DFT results

hydrogen interstitial (H_i) in amorphous In-Mg oxide with In:Mg = 5:1 (145-atom cell, configuration 1) was studied in HSE06 (relaxed in HSE06) (remark: a learned potential made the glass; the activation energy is too high, to judge by measurements on In-Ga-Zn oxides), where its migration energy for long-range transport measured from the global-minimum site, charge state +1 equals 1.32 eV.

H_i in a-In-Ga-Mg-O (In:Ga:Mg = 1:1:1) (sample average) was studied in DD-PBE0 (remark: a learned potential made the glass; the activation energy is too high, to judge by measurements on In-Ga-Zn oxides), where its migration energy for long-range transport measured from the global-minimum site, charge state +1 equals 1.50 eV.

oxygen vacancy in 1:1:2 amorphous In-Ga-Zn oxide (In:Ga:Zn cation ratio) (162-atom cell, configuration 4) was studied in HSE06 (relaxed in HSE06) (remark: a learned potential made the glass; not checked against measurements; corrected for the glass's own relaxation), where its migration energy for long-range transport measured from the global-minimum site, charge state +2 equals 1.23 eV.

oxygen vacancy in 1:1:4 amorphous In-Ga-Zn oxide (In:Ga:Zn cation ratio) (156-atom cell, configuration 4) was studied in HSE06 (relaxed in HSE06) (remark: a learned potential made the glass; not checked against measurements; corrected for the glass's own relaxation), where its migration energy for long-range transport measured from the global-minimum site, charge state +2 equals 1.45 eV.